Simulation summary

Q: What does RPBE on rescaled r²SCAN geometries give for a suspended (0001)-oriented film, 1.07 nm in thickness, of Ru (No. 194) (5 atomic planes, ordered array of 7.9 H adatoms per nm² on the upper surface, at 300 K, current flow in the [11$\bar{2}$0] direction) (remark: not checked against measurements)?
A: The ballistic electrical conductance per unit transverse length is 21.5 G₀/nm, the area-normalized ballistic conductance is 1.55 ×10¹⁵ S/m², the Sharvin conductance per unit area relative to the bulk value is 1.08, the conductivity normalised by its bulk value at the same constant τ is 0.785 and the fraction of the adsorbate-free film's ballistic conductance along the same lattice direction is 0.889.

Task: estimate the RPBE on rescaled r²SCAN geometries result for a suspended (111)-oriented film, 3.11 nm in thickness, of NiSi$_{2}$ (No. 225) (atomic layers: 30, termination: Si on Ni (both faces), unrelaxed first interlayer spacing: 0.78 Å, temperature: 300 K, current direction: [1$\bar{2}$1]) (remark: not checked against measurements).
Answer: ballistic Landauer conductance per unit width at μ − E$_{F}$ = -0.2 eV 18.6 G₀/nm, ballistic Landauer conductance per unit width at μ − E$_{F}$ = -0.1 eV 20.3 G₀/nm, ballistic Landauer conductance per unit width at μ − E$_{F}$ = +0.1 eV 20.9 G₀/nm and ballistic Landauer conductance per unit width at μ − E$_{F}$ = +0.2 eV 23.4 G₀/nm

Q: What does PBEsol on rescaled r²SCAN geometries give for a suspended (0001)-oriented film, 0.9 nm in thickness, of Pd$_{2}$Si (No. 189) (5-atomic-layer slab, Pd/Si-terminated on both sides with an as-cut spacing of 1.75 Å to the next Pd/Si layer, transport along [11$\bar{2}$0] at 300 K) (remark: not checked against measurements)?
A: The ballistic electrical conductance per unit transverse length is 3.68 G₀/nm, the area-normalized ballistic conductance is 0.320 ×10¹⁵ S/m², the Sharvin conductance per unit area relative to the bulk value is 0.908 and the conductivity normalised by its bulk value at the same constant τ is 0.912.

Task: estimate the RPBE on rescaled r²SCAN geometries result for a suspended (0001)-oriented film, 0.8 nm in thickness, of MoP (No. 187) (5 atomic planes, Mo termination on each side, ordered Cl adsorption on the top surface at 5.5 atoms nm⁻², [11$\bar{2}$0] transport at 300 K) (remark: not checked against measurements; the adsorbed atoms are so close that they probably repel and overlap).
Answer: ballistic Landauer conductance per unit width at μ − E$_{F}$ = -0.2 eV 8.45 G₀/nm, ballistic Landauer conductance per unit width at μ − E$_{F}$ = -0.1 eV 8.05 G₀/nm, ballistic Landauer conductance per unit width at μ − E$_{F}$ = +0.1 eV 5.54 G₀/nm and ballistic Landauer conductance per unit width at μ − E$_{F}$ = +0.2 eV 5.23 G₀/nm

Q: What does r2SCAN give for a suspended (010)-oriented film, 0.18 nm in thickness, of PtSi (No. 62) (conduction along [100] at 300 K, thickness of 1 atomic plane) (remark: not checked against measurements; as cut, the layer is separate chains rather than a bonded sheet; partly reconstructed from the ideal cut; very sensitive to the Fermi level)?
A: The ballistic Landauer conductance per unit width at μ − E$_{F}$ = -0.2 eV is 1.48 G₀/nm, the ballistic Landauer conductance per unit width at μ − E$_{F}$ = -0.1 eV is 1.02 G₀/nm, the ballistic Landauer conductance per unit width at μ − E$_{F}$ = +0.1 eV is 0.497 G₀/nm and the ballistic Landauer conductance per unit width at μ − E$_{F}$ = +0.2 eV is 0.745 G₀/nm.

Task: estimate the RPBE on rescaled PBEsol geometries result for a suspended (0001)-oriented film, 2.97 nm in thickness, of Co (No. 194) (15-layer slab at 300 K, current in the [11$\bar{2}$0] direction) (remark: not checked against measurements).
Answer: ballistic Landauer conductance per unit width at μ − E$_{F}$ = -0.2 eV 40.5 G₀/nm, ballistic Landauer conductance per unit width at μ − E$_{F}$ = -0.1 eV 41.0 G₀/nm, ballistic Landauer conductance per unit width at μ − E$_{F}$ = +0.1 eV 43.3 G₀/nm and ballistic Landauer conductance per unit width at μ − E$_{F}$ = +0.2 eV 45.6 G₀/nm

Q: What does r2SCAN give for a suspended (111)-oriented film, 0.89 nm in thickness, of Ir (No. 225) (4-layer slab at 300 K, current in the [10$\bar{1}$] direction) (remark: not checked against measurements)?
A: The ballistic electrical conductance per unit transverse length is 19.5 G₀/nm, the area-normalized ballistic conductance is 1.69 ×10¹⁵ S/m², the Sharvin conductance per unit area relative to the bulk value is 0.845 and the conductivity normalised by its bulk value at the same constant τ is 0.660.

Q: What does r2SCAN give for a suspended (111)-oriented film, 1.07 nm in thickness, of NiAl (No. 221) (13 atomic planes, Al termination on each side, ordered F adsorption on the top surface at 7.1 atoms nm⁻², [10$\bar{1}$] transport at 300 K) (remark: not checked against measurements)?
A: The ballistic Landauer conductance per unit width at μ − E$_{F}$ = -0.2 eV is 10.5 G₀/nm, the ballistic Landauer conductance per unit width at μ − E$_{F}$ = -0.1 eV is 8.76 G₀/nm, the ballistic Landauer conductance per unit width at μ − E$_{F}$ = +0.1 eV is 10.2 G₀/nm and the ballistic Landauer conductance per unit width at μ − E$_{F}$ = +0.2 eV is 9.61 G₀/nm.

Task: estimate the r2SCAN result for a free-standing 0.68 nm thick (110) film of MoSi2 (I4/mmm) (3 atomic layers, 300 K, current along [1-1-1]) (remark: not checked against measurements).
Answer: ballistic electrical conductance per unit transverse length 4.97 G₀/nm, area-normalized ballistic conductance 0.567 ×10¹⁵ S/m², Sharvin conductance per unit area relative to the bulk value 4.19 and conductivity normalised by its bulk value at the same constant τ 2.87

Q: What does PBEsol on rescaled r²SCAN geometries give for a suspended (0001)-oriented film, 1.08 nm in thickness, of Os (No. 194) (5-layer slab at 300 K, current in the [11$\bar{2}$0] direction) (remark: not checked against measurements)?
A: The ballistic Landauer conductance per unit width at μ − E$_{F}$ = -0.2 eV is 19.8 G₀/nm, the ballistic Landauer conductance per unit width at μ − E$_{F}$ = -0.1 eV is 20.6 G₀/nm, the ballistic Landauer conductance per unit width at μ − E$_{F}$ = +0.1 eV is 22.4 G₀/nm and the ballistic Landauer conductance per unit width at μ − E$_{F}$ = +0.2 eV is 22.5 G₀/nm.

Task: estimate the PBEsol on rescaled r²SCAN geometries result for a suspended (100)-oriented film, 0.88 nm in thickness, of CoSi (No. 198) (16-atomic-layer slab, Co/Si termination on both sides, each cleaved 0.87 Å above the next Co/Si layer, in-plane current along the less conductive <100> direction at 300 K) (remark: not checked against measurements; functionals differ widely on its moments).
Answer: ballistic Landauer conductance per unit width at μ − E$_{F}$ = -0.2 eV 3.86 G₀/nm, ballistic Landauer conductance per unit width at μ − E$_{F}$ = -0.1 eV 3.95 G₀/nm, ballistic Landauer conductance per unit width at μ − E$_{F}$ = +0.1 eV 4.87 G₀/nm and ballistic Landauer conductance per unit width at μ − E$_{F}$ = +0.2 eV 4.02 G₀/nm

Task: estimate the r2SCAN result for a free-standing 0.75 nm thick (100) film of IrAl (Pm-3m) (5 atomic layers, both faces Al-terminated, 300 K, current along [011]) (remark: not checked against measurements; magnetic here, unlike the bulk, perhaps spuriously).
Answer: ballistic Landauer conductance per unit width at μ − E$_{F}$ = -0.2 eV 4.48 G₀/nm, ballistic Landauer conductance per unit width at μ − E$_{F}$ = -0.1 eV 4.19 G₀/nm, ballistic Landauer conductance per unit width at μ − E$_{F}$ = +0.1 eV 4.06 G₀/nm and ballistic Landauer conductance per unit width at μ − E$_{F}$ = +0.2 eV 4.40 G₀/nm

Q: What does r2SCAN give for a suspended (100)-oriented film, 0.72 nm in thickness, of Cu (No. 225) (4 atomic planes, ordered array of 7.8 H adatoms per nm² on the upper surface, at 300 K, current flow in the [001] direction) (remark: not checked against measurements)?
A: The ballistic Landauer conductance per unit width at μ − E$_{F}$ = -0.2 eV is 6.53 G₀/nm, the ballistic Landauer conductance per unit width at μ − E$_{F}$ = -0.1 eV is 5.68 G₀/nm, the ballistic Landauer conductance per unit width at μ − E$_{F}$ = +0.1 eV is 6.20 G₀/nm and the ballistic Landauer conductance per unit width at μ − E$_{F}$ = +0.2 eV is 5.73 G₀/nm.

Task: estimate the r2SCAN result for a suspended (111)-oriented film, 2.36 nm in thickness, of Al$_{3}$Sc (No. 221) (10-layer slab at 300 K, current in the [1$\bar{2}$1] direction) (remark: not checked against measurements).
Answer: ballistic Landauer conductance per unit width at μ − E$_{F}$ = -0.2 eV 12.5 G₀/nm, ballistic Landauer conductance per unit width at μ − E$_{F}$ = -0.1 eV 12.0 G₀/nm, ballistic Landauer conductance per unit width at μ − E$_{F}$ = +0.1 eV 10.8 G₀/nm and ballistic Landauer conductance per unit width at μ − E$_{F}$ = +0.2 eV 9.95 G₀/nm

Task: estimate the r²SCAN on rescaled PBEsol geometries result for a suspended (111)-oriented film, 0.73 nm in thickness, of CoAl (No. 221) (9-atomic-layer slab, Al termination on both surfaces, 300 K, current ∥ [10$\bar{1}$]) (remark: not checked against measurements).
Answer: ballistic electrical conductance per unit transverse length 6.88 G₀/nm, area-normalized ballistic conductance 0.727 ×10¹⁵ S/m², Sharvin conductance per unit area relative to the bulk value 1.92 and conductivity normalised by its bulk value at the same constant τ 1.50

Q: What does PBEsol on rescaled r²SCAN geometries give for a free-standing 1.13 nm thick (110) film of CuAl2 (I4/mcm) (11 atomic layers, both faces Al-terminated and cut 0.77 Å above the next Cu layer, 300 K, current along [1-1-1]) (remark: not checked against measurements)?
A: The ballistic electrical conductance per unit transverse length is 13.2 G₀/nm, the area-normalized ballistic conductance is 0.900 ×10¹⁵ S/m², the Sharvin conductance per unit area relative to the bulk value is 0.916 and the conductivity normalised by its bulk value at the same constant τ is 0.807.

Q: What does r2SCAN give for a suspended (11$\bar{2}$0)-oriented film, 0.73 nm in thickness, of TaN (No. 187) (5-layer slab at 300 K, current in the [1$\bar{1}$00] direction) (remark: not checked against measurements; magnetic here, unlike the bulk, perhaps spuriously; functionals differ widely on its moments; very sensitive to the Fermi level)?
A: The ballistic electrical conductance per unit transverse length is 1.21 G₀/nm, the area-normalized ballistic conductance is 0.128 ×10¹⁵ S/m², the Sharvin conductance per unit area relative to the bulk value is 3.57, the conductivity normalised by its bulk value at the same constant τ is 1.12 and the proportion of the ballistic conductance G$_{bal}$ in the spin channel with the higher transmission is 51 %.

Q: What does RPBE on rescaled r²SCAN geometries give for a free-standing 0.73 nm thick (111) film of Mo (Im-3m) (8 atomic layers, with 5.8 N atoms/nm² adsorbed in an ordered layer on the top face, 300 K, current along [10-1]) (remark: not checked against measurements)?
A: The ballistic Landauer conductance per unit width at μ − E$_{F}$ = -0.2 eV is 5.29 G₀/nm, the ballistic Landauer conductance per unit width at μ − E$_{F}$ = -0.1 eV is 5.20 G₀/nm, the ballistic Landauer conductance per unit width at μ − E$_{F}$ = +0.1 eV is 3.68 G₀/nm and the ballistic Landauer conductance per unit width at μ − E$_{F}$ = +0.2 eV is 5.53 G₀/nm.

Q: What does PBEsol on rescaled r²SCAN geometries give for a suspended (111)-oriented film, 0.92 nm in thickness, of Al (No. 225) (4-layer slab at 300 K, current in the [10$\bar{1}$] direction) (remark: not checked against measurements)?
A: The ballistic electrical conductance per unit transverse length is 16.2 G₀/nm, the area-normalized ballistic conductance is 1.35 ×10¹⁵ S/m², the Sharvin conductance per unit area relative to the bulk value is 0.929 and the conductivity normalised by its bulk value at the same constant τ is 0.758.

Q: What does RPBE on rescaled r²SCAN geometries give for a suspended (111)-oriented film, 1.77 nm in thickness, of RuSi (No. 221) (21-atomic-layer slab, Si termination on both surfaces, 300 K, current ∥ [10$\bar{1}$]) (remark: not checked against measurements)?
A: The ballistic electrical conductance per unit transverse length is 10.1 G₀/nm, the area-normalized ballistic conductance is 0.439 ×10¹⁵ S/m², the Sharvin conductance per unit area relative to the bulk value is 0.997 and the conductivity normalised by its bulk value at the same constant τ is 0.776.

Task: estimate the PBEsol on rescaled r²SCAN geometries result for a suspended (10$\bar{1}$0)-oriented film, 0.37 nm in thickness, of NbSi$_{2}$ (No. 180) (5 atomic layers, symmetric Si termination, as-cut d$_{12}$ = 0.66 Å to the subsurface Si layer, T = 300 K, I ∥ [1$\bar{2}$10]) (remark: not checked against measurements).
Answer: ballistic Landauer conductance per unit width at μ − E$_{F}$ = -0.2 eV 3.00 G₀/nm, ballistic Landauer conductance per unit width at μ − E$_{F}$ = -0.1 eV 2.97 G₀/nm, ballistic Landauer conductance per unit width at μ − E$_{F}$ = +0.1 eV 3.37 G₀/nm and ballistic Landauer conductance per unit width at μ − E$_{F}$ = +0.2 eV 3.09 G₀/nm

Task: estimate the r2SCAN result for a free-standing 4.97 nm thick (0001) film of WC (P-6m2) (35 atomic layers, both faces W-terminated, 300 K, current along [11-20]) (remark: not checked against measurements).
Answer: ballistic Landauer conductance per unit width at μ − E$_{F}$ = -0.2 eV 23.7 G₀/nm, ballistic Landauer conductance per unit width at μ − E$_{F}$ = -0.1 eV 21.3 G₀/nm, ballistic Landauer conductance per unit width at μ − E$_{F}$ = +0.1 eV 15.6 G₀/nm and ballistic Landauer conductance per unit width at μ − E$_{F}$ = +0.2 eV 13.8 G₀/nm

Task: estimate the PBEsol on rescaled r²SCAN geometries result for a suspended (110)-oriented film, 1.36 nm in thickness, of WSi$_{2}$ (No. 139) (6-layer slab at 300 K, current in the [1$\bar{1}$$\bar{1}$] direction) (remark: not checked against measurements).
Answer: ballistic Landauer conductance per unit width at μ − E$_{F}$ = -0.2 eV 8.79 G₀/nm, ballistic Landauer conductance per unit width at μ − E$_{F}$ = -0.1 eV 8.65 G₀/nm, ballistic Landauer conductance per unit width at μ − E$_{F}$ = +0.1 eV 6.62 G₀/nm and ballistic Landauer conductance per unit width at μ − E$_{F}$ = +0.2 eV 6.22 G₀/nm

Q: What does PBEsol on rescaled r²SCAN geometries give for a suspended (001)-oriented film, 1.25 nm in thickness, of TiSi (No. 62) (20-atomic-layer slab, Si/Ti-terminated on both sides with an as-cut spacing of 1.13 Å to the next Si/Ti layer, transport along [100] at 300 K) (remark: not checked against measurements)?
A: The ballistic Landauer conductance per unit width at μ − E$_{F}$ = -0.2 eV is 4.25 G₀/nm, the ballistic Landauer conductance per unit width at μ − E$_{F}$ = -0.1 eV is 3.09 G₀/nm, the ballistic Landauer conductance per unit width at μ − E$_{F}$ = +0.1 eV is 3.55 G₀/nm and the ballistic Landauer conductance per unit width at μ − E$_{F}$ = +0.2 eV is 3.73 G₀/nm.

Q: What does PBEsol on rescaled r²SCAN geometries give for a suspended (110)-oriented film, 1.35 nm in thickness, of W (No. 229) (6-layer slab at 300 K, current in the [001] direction) (remark: not checked against measurements)?
A: The ballistic electrical conductance per unit transverse length is 20.7 G₀/nm, the area-normalized ballistic conductance is 1.20 ×10¹⁵ S/m², the Sharvin conductance per unit area relative to the bulk value is 1.21 and the conductivity normalised by its bulk value at the same constant τ is 1.06.

Task: estimate the r2SCAN result for a suspended (100)-oriented film, 0.77 nm in thickness, of NiSi (No. 62) (atomic layers: 12, termination: Si on Ni (both faces), unrelaxed first interlayer spacing: 0.87 Å, temperature: 300 K, current direction: [010]) (remark: not checked against measurements).
Answer: ballistic Landauer conductance per unit width at μ − E$_{F}$ = -0.2 eV 7.69 G₀/nm, ballistic Landauer conductance per unit width at μ − E$_{F}$ = -0.1 eV 6.81 G₀/nm, ballistic Landauer conductance per unit width at μ − E$_{F}$ = +0.1 eV 6.02 G₀/nm and ballistic Landauer conductance per unit width at μ − E$_{F}$ = +0.2 eV 5.84 G₀/nm

Q: What does RPBE on rescaled r²SCAN geometries give for a suspended (112)-oriented film, 1.13 nm in thickness, of NbAs (No. 109) (asymmetric slab of 10 atomic layers, Nb-terminated top surface, T = 300 K, transport along [11$\bar{1}$]) (remark: not checked against measurements; functionals differ widely on its moments)?
A: The ballistic Landauer conductance per unit width at μ − E$_{F}$ = -0.2 eV is 1.56 G₀/nm, the ballistic Landauer conductance per unit width at μ − E$_{F}$ = -0.1 eV is 2.26 G₀/nm, the ballistic Landauer conductance per unit width at μ − E$_{F}$ = +0.1 eV is 2.98 G₀/nm and the ballistic Landauer conductance per unit width at μ − E$_{F}$ = +0.2 eV is 2.81 G₀/nm.

Q: What does r2SCAN give for a suspended (110)-oriented film, 3.04 nm in thickness, of Ta (No. 229) (13-layer slab at 300 K, current in the [1$\bar{1}$$\bar{1}$] direction) (remark: not checked against measurements; a lower magnetic state may have been missed)?
A: The ballistic Landauer conductance per unit width at μ − E$_{F}$ = -0.2 eV is 60.1 G₀/nm, the ballistic Landauer conductance per unit width at μ − E$_{F}$ = -0.1 eV is 57.7 G₀/nm, the ballistic Landauer conductance per unit width at μ − E$_{F}$ = +0.1 eV is 51.4 G₀/nm and the ballistic Landauer conductance per unit width at μ − E$_{F}$ = +0.2 eV is 49.2 G₀/nm.

Task: estimate the RPBE on rescaled r²SCAN geometries result for a suspended (112)-oriented film, 0.46 nm in thickness, of Al$_{3}$Ti (No. 139) (D022 structure, 2 atomic layers, 300 K, current along [11-1]) (remark: not checked against measurements; functionals differ widely on its moments).
Answer: ballistic electrical conductance per unit transverse length 2.40 G₀/nm, area-normalized ballistic conductance 0.401 ×10¹⁵ S/m², Sharvin conductance per unit area relative to the bulk value 0.799 and conductivity normalised by its bulk value at the same constant τ 0.729

Task: estimate the r2SCAN result for a suspended (100)-oriented film, 0.71 nm in thickness, of CoSi$_{2}$ (No. 225) (5 atomic planes, Si termination on each side, ordered Cl adsorption on the top surface at 7.1 atoms nm⁻², [011] transport at 300 K) (remark: not checked against measurements).
Answer: ballistic electrical conductance per unit transverse length 6.64 G₀/nm, area-normalized ballistic conductance 0.726 ×10¹⁵ S/m², Sharvin conductance per unit area relative to the bulk value 0.909, conductivity normalised by its bulk value at the same constant τ 0.745 and fraction of the adsorbate-free film's ballistic conductance along the same lattice direction 0.926

Task: estimate the PBEsol on rescaled r²SCAN geometries result for a free-standing 1.91 nm thick (100) film of TiN (Fm-3m) (9 atomic layers, 300 K, current along [011]) (remark: not checked against measurements).
Answer: ballistic electrical conductance per unit transverse length 29.5 G₀/nm, area-normalized ballistic conductance 1.21 ×10¹⁵ S/m², Sharvin conductance per unit area relative to the bulk value 0.951 and conductivity normalised by its bulk value at the same constant τ 0.914

Task: estimate the PBEsol + non-self-consistent spin-orbit coupling on rescaled r²SCAN geometries result for a suspended (100)-oriented film, 0.23 nm in thickness, of ZrN (No. 225) (conduction along [011] at 300 K, thickness of 1 atomic plane) (remark: not checked against measurements; a slightly lower magnetic state may exist).
Answer: ballistic electrical conductance per unit transverse length 4.58 G₀/nm, area-normalized ballistic conductance 1.56 ×10¹⁵ S/m², Sharvin conductance per unit area relative to the bulk value 1.37 and conductivity normalised by its bulk value at the same constant τ 0.774